Simulation summary

[PET-MAD-S 1.6 (machine-learned potential)] epsilon1-copper germanide (#59), +2% uniaxial deformation along [100]: E(ε) − E(0) = 1.858 meV atom⁻¹, uniaxial stress (tension positive) = 2.383 GPa
[vdW-DF3-opt1] IrIn2 (#70), under biaxial strain of +3% in the (001) plane: mean atomic volume = 20.5 Å³/atom
[HSE06 hybrid DFT] Y2Co6Al3B (P-6m2), -3% uniaxial strain along [0001] (remark: doubtful): mean atomic volume = 14.6 Å³/atom
[HSE06 hybrid DFT] Mg3MoN4 (#31), under biaxial strain of -0.75% in the (010) plane (remark: doubtful): effective mass of electrons = 1.87 m0
[DFT (PBEsol)] TiTa4Fe5 (#123): wavenumber of the lowest-lying optical phonon at the Brillouin zone centre (negative if imaginary) = 47.73 cm^-1
[r2SCAN meta-GGA] Ag2ZnSiO4 (Pc), -0.8% biaxial strain in the (001) plane (remark: doubtful): harmonic average of the effective mass of holes over crystal directions = 2.766 m0
[DFT-LDA] C24H15BiF6O8S8 (#2): mean atomic volume = 10.6 Å³/atom
[DFT (PBEsol)] MnFePt2Ni4 (#115): ΔEf = -0.15 eV atom⁻¹
[DFT (PBEsol)] YCuSTe (#166): a-axis lattice constant = 4.343 Å, lattice constant c = 33.44 Å, mass per unit volume = 5.692 g/cm^3, mean distance to the closest neighbouring atom = 2.627 Å
[r2SCAN meta-GGA] MoWSi4 (#129), (001) biaxial strain, ε∥ = +2%, ε⊥ = 0: mean density of states in a window of roughly ±0.4 eV centred on EF = 0.098 states/eV per atom, mean in-plane stress σ∥ (positive = tensile) = 10.01 GPa
[r2SCAN meta-GGA] La2Ir3CuGa4 (#115), under biaxial strain of +2% in the (110) plane: calculated VBM–CBM gap = 0.00 eV
[r2SCAN+D3(BJ)] ZrSeTe (P21/m): a-axis lattice constant = 6.586 Å, cell parameter along the b axis = 3.889 Å, lattice constant c = 6.737 Å, mass per unit volume = 5.735 g/cm^3, mean distance to the closest neighbouring atom = 2.752 Å
[DFT (PBEsol)] HfPd4Al3 (R-3m): mean atomic volume = 15.1 Å³/atom
[r2SCAN meta-GGA] high-temperature barium metasilicate, under biaxial strain of -2.4% in the (001) plane: calculated VBM–CBM gap = 5.42 eV
[DFT-LDA] Y2SSe2 (R3m): mean atomic volume = 25.6 Å³/atom
[r2SCAN meta-GGA] Cr4CoNiB4 (#47), under biaxial strain of +1% in the (100) plane: mean atomic volume = 8.7 Å³/atom
[r2SCAN+rVV10] Hf4Ni4BiSb3 (#11): mean density of states in a window of roughly ±0.4 eV centred on EF = 0.554 states/eV per atom, total-energy difference E − E(ordered Fmm2) = -0.537 meV atom⁻¹
[SevenNet-l3i5 (machine-learned potential)] MgZn2S3 (#119): ΔEf = -1.01 eV atom⁻¹
[DFT-LDA] Ag3AuS2 (#155): harmonic average of the effective mass of holes over crystal directions = 0.738 m0
[r2SCAN meta-GGA] Co3Ru2Cu2 (#12): magnetic moment = 1.06 μ_B/atom
[r2SCAN meta-GGA] Rh4Sb4SeS3 (#146), under biaxial strain of -1.5% in the (0001) plane: harmonic average of the effective mass of holes over crystal directions = 0.385 m0, E(ε) − E(0) = 6.892 meV atom⁻¹, mean in-plane stress σ∥ (positive = tensile) = -3.909 GPa
[r2SCAN meta-GGA] Bi2SbS2 (C2/m): median photon energy of the optical transitions = 3.006 eV
[QSGW] BaLiBi (#194), [0001]–[1-100] shear strain: +3.6%: calculated min. direct gap = 1.167 eV
[DFT (PBEsol)] NaAg3HfO4 (#215): wavenumber of the lowest-lying optical phonon at the Brillouin zone centre (negative if imaginary) = -55.89 cm^-1
[r2SCAN meta-GGA] Cr3Au (Pm-3n), on the lattice of V3Au: incompressibility = 159 GPa
[r2SCAN meta-GGA] InFeB2O6 (#148), magnetic ordering: UUD: magnetic moment = 0.17 μ_B/atom
[HSE06+D3] Ga3AlSe3S (#156), (0001) biaxial strain, ε∥ = +1.5%, ε⊥ = 0: calculated VBM–CBM gap = 1.89 eV
[rVV10] C12H8AgN5Te3 (C2) (remark: doubtful: the cell isn't fully relaxed): effective mass of electrons = 2.44 m0
[DFT-LDA] hafnium silicon selenide (#129), under biaxial strain of +2% in the (100) plane (remark: without LO-TO splitting): highest optical phonon frequency at Γ = 329 cm^-1
[r2SCAN+SOC] Sr2Au3Ag4 (#69), -0.75% uniaxial deformation along [001]: mean density of states in a window of roughly ±0.2 eV centred on EF = 0.338 states/eV per atom
[AM05] CsRbSnI6 (#129) (remark: doubtful: it includes the strain energy of another functional's geometry): ΔEf = -0.97 eV atom⁻¹
[SevenNet-l3i5 (machine-learned potential)] Pt7Ni (#139) (remark: not the ground state): ΔEf = -0.02 eV atom⁻¹